Simulation summary

hexagonal BiZr$_4$N$_2$S (space group P-6m2, no. 187) was studied in DFT-r2SCAN, where its absorption cross section per particle volume (C$_{abs}$/V) for a small sphere immersed in water, 400 to 700 nm equals 17 μm²/μm³ and its absorption cross section per particle volume (C$_{abs}$/V) for a small sphere immersed in water, 700 to 1350 nm equals 4.4 μm²/μm³.
B11 ZrAg was studied in DFT-r2SCAN, where its absorption cross section per particle volume (C$_{abs}$/V) for a small sphere immersed in water, 400 to 700 nm equals 12 μm²/μm³ and its absorption cross section per particle volume (C$_{abs}$/V) for a small sphere immersed in water, 700 to 1350 nm equals 4.1 μm²/μm³.
Within DFT-r2SCAN, orthorhombic Mg$_5$Pd$_6$Sb (space group Cmmm, no. 65) is found to have an absorption cross section per particle volume (C$_{abs}$/V) for a small sphere immersed in water, 400 to 700 nm of 29 μm²/μm³ and an absorption cross section per particle volume (C$_{abs}$/V) for a small sphere immersed in water, 700 to 1350 nm of 4.0 μm²/μm³.
tetragonal BaPdAuGa$_2$ (space group P4/nmm, no. 129) was studied in DFT-r2SCAN, where its absorption cross section per particle volume (C$_{abs}$/V) for a small sphere immersed in water, 400 to 700 nm equals 27 μm²/μm³ and its absorption cross section per particle volume (C$_{abs}$/V) for a small sphere immersed in water, 700 to 1350 nm equals 4.7 μm²/μm³.
monoclinic Mg$_8$Ag$_2$Sn (space group C2/m, no. 12) was studied in DFT-r2SCAN, where its absorption cross section per particle volume (C$_{abs}$/V) for a small sphere immersed in water, 400 to 700 nm equals 9.6 μm²/μm³ and its absorption cross section per particle volume (C$_{abs}$/V) for a small sphere immersed in water, 700 to 1350 nm equals 2.3 μm²/μm³.
Within DFT-r2SCAN, orthorhombic LaAuSi$_2$ (space group Cmcm, no. 63) is found to have an absorption cross section per particle volume (C$_{abs}$/V) for a small sphere immersed in water, 400 to 700 nm of 16 μm²/μm³ and an absorption cross section per particle volume (C$_{abs}$/V) for a small sphere immersed in water, 700 to 1350 nm of 5.1 μm²/μm³.
orthorhombic ZrFeGa (space group Imma, no. 74) was studied in DFT-r2SCAN, where its absorption cross section per particle volume (C$_{abs}$/V) for a small sphere immersed in water, 400 to 700 nm equals 15 μm²/μm³ and its absorption cross section per particle volume (C$_{abs}$/V) for a small sphere immersed in water, 700 to 1350 nm equals 5.2 μm²/μm³.
Within DFT-r2SCAN, Sc2CoNiGa10 (space group P4/mmm) is found to have an absorption cross section per particle volume (C$_{abs}$/V) for a small sphere immersed in water, 400 to 700 nm of 10 μm²/μm³ and an absorption cross section per particle volume (C$_{abs}$/V) for a small sphere immersed in water, 700 to 1350 nm of 4.8 μm²/μm³.
Within r²SCAN+rVV10, monoclinic Co$_3$PdSe$_8$ (space group C2/m, no. 12) is found to have an absorption cross section per particle volume (C$_{abs}$/V) for a small sphere immersed in water, 400 to 700 nm of 16 μm²/μm³ and an absorption cross section per particle volume (C$_{abs}$/V) for a small sphere immersed in water, 700 to 1350 nm of 5.7 μm²/μm³.
YSn2 (space group Cmmm) was studied in DFT-r2SCAN, where its absorption cross section per particle volume (C$_{abs}$/V) for a small sphere immersed in water, 400 to 700 nm equals 15 μm²/μm³ and its absorption cross section per particle volume (C$_{abs}$/V) for a small sphere immersed in water, 700 to 1350 nm equals 5.1 μm²/μm³.
orthorhombic Ca$_3$Cu$_2$Zn$_2$Si$_4$ (space group Immm, no. 71) was studied in DFT-r2SCAN, where its absorption cross section per particle volume (C$_{abs}$/V) for a small sphere immersed in water, 400 to 700 nm equals 16 μm²/μm³ and its absorption cross section per particle volume (C$_{abs}$/V) for a small sphere immersed in water, 700 to 1350 nm equals 10 μm²/μm³.
monoclinic Sc$_6$P$_5$ (space group C2/m, no. 12) was studied in DFT-r2SCAN, where its absorption cross section per particle volume (C$_{abs}$/V) for a small sphere immersed in water, 400 to 700 nm equals 13 μm²/μm³ and its absorption cross section per particle volume (C$_{abs}$/V) for a small sphere immersed in water, 700 to 1350 nm equals 6.2 μm²/μm³.